{"formula": "TaNb3N4", "sg": "Pmm2", "case": "-1.5% uniaxial strain along [010]", "xc": "GGA-PBE", "remark": "doubtful", "electron effective mass m* [mₑ]": 0.47}
{"formula": "WMoTe4", "sg": "P-3m1", "case": "+1.6% biaxial strain in (0001), no Poisson relaxation", "xc": "GLLB-SC", "electron effective mass m* [mₑ]": 0.77}
{"formula": "W2SSe3", "sg": "Pmn21", "case": "-0.75% biaxial strain in the (001) plane", "xc": "GFN1-xTB (tight binding)", "remark": "doubtful", "electron effective mass m* [mₑ]": 0.56}
{"formula": "TiSiC2", "sg": "P3m1", "xc": "GGA-PBE", "remark": "doubtful", "electron effective mass m* [mₑ]": 0.81}
{"formula": "TiSiO4", "sg": "Cmmm", "xc": "mBJ", "electron effective mass m* [mₑ]": 1.10}
{"formula": "In3Al2P2As3", "sg": "R3m", "xc": "rSCAN", "electron effective mass m* [mₑ]": 0.09}
{"formula": "Sr2ScTaO6", "sg": "P4/mmm", "xc": "r²SCAN", "remark": "doubtful", "electron effective mass m* [mₑ]": 0.46}
{"formula": "Sr3Hf2SnO9", "sg": "P4/mmm", "case": "+5.4% shear deformation between [110] and [001]", "xc": "RPBE", "electron effective mass m* [mₑ]": 0.42}
{"formula": "Sc3BiO6", "sg": "R3", "case": "+1.5% uniaxial strain along [0001], other dimensions held", "xc": "GGA-PBEsol", "electron effective mass m* [mₑ]": 1.36}
{"formula": "TlSrLaWO6", "sg": "F-43m", "xc": "revPBE", "electron effective mass m* [mₑ]": 0.66}
{"formula": "HfZrSe4", "case": "2D slab, +3% uniaxial strain along the shortest lattice vector, other dimensions fixed", "xc": "DFT-LDA", "electron effective mass m* [mₑ]": 0.29}
{"formula": "GeSi5N8", "sg": "Pm", "xc": "vdW-DF-cx", "remark": "doubtful", "electron effective mass m* [mₑ]": 0.54}
{"formula": "orthorhombic tridymite (SiO2)", "sg": "C2221", "case": "+4.5% uniaxial strain along [010], other dimensions held", "xc": "revPBE", "electron effective mass m* [mₑ]": 0.56, "observed": "SiO2 (amorphous): electron mass = 0.5 m_e (film, tunnelling effective mass, thermally grown thin oxide, Fowler-Nordheim tunnelling)"}
{"formula": "BaPbTi2O6", "sg": "Pmm2", "xc": "GGA-PBEsol", "remark": "doubtful", "electron effective mass m* [mₑ]": 0.67}
{"formula": "InGaO3", "sg": "R-3", "case": "+0.5% biaxial strain in the (0001) plane", "xc": "r²SCAN", "electron effective mass m* [mₑ]": 0.21}
{"formula": "ZrSi2O6", "sg": "C222", "case": "-3% isotropic strain within the (100) plane", "xc": "GGA-PBEsol", "electron effective mass m* [mₑ]": 0.60}